Simulation summary

formula; symmetry; system; theory; result
WMoTe4; -; sheet; PBEsol; E_vac − E_CBM 3.68 eV
Ge2Sn3O10; Cmmm; -; r²SCAN; hole effective mass (harmonic mean over directions) 1.485 m_e